1. V3Zn6AlGa2 (C2/m): v2-sregTM average DOS within approximately ±0.4 eV of the Fermi level 0.361 states/eV per atom
2. tetragonal Co1 Nb1 Si1 (P4/nmm): MACE-MPA-0 (machine-learned potential) E<sub>form</sub> -0.69 eV per atom
3. monoclinic Fe5 Ga1 (C2/m): PBEsol volume per atom 11.3 Å3/atom
4. Mg4SeTe3 (R3m): SCAN+rVV10 volume per atom 31.4 Å3/atom
5. InGaAl2P4 (P-4m2): PBEsol G<sub>VRH</sub> 42.88 GPa, E<sub>Hill</sub> 109.3 GPa, C<sub>11</sub> 147.8 GPa, C<sub>12</sub> 34.54 GPa, C<sub>13</sub> 61.50 GPa
6. ZrSi2 (P6422): r2SCAN phonon-induced electrical resistivity parallel to the basal plane at 300 K 23.40 μΩ cm, c-axis resistivity due to electron-phonon scattering at 300 K 32.65 μΩ cm, λ 0.535, mean free path of electrons at 300 K 5.658 nm; vs experiment: ZrSi2 (Cmcm): resistivity = 35 μΩ cm; ZrSi2 (phase not stated): resistivity = 35 μΩ cm (single crystal, high-purity bulk)
7. triclinic Br4 I2 In1 Na1 Sr2 (P1), at 0.5 GPa: r2SCAN (remark: doubtful: two programs disagree under PBEsol) longest Br bond length in the first coordination shell 3.359 angstrom
8. orthorhombic Cd1 La1 Si1 (Cmcm): r2SCAN-L average DOS within approximately ±0.4 eV of the Fermi level 0.624 states/eV per atom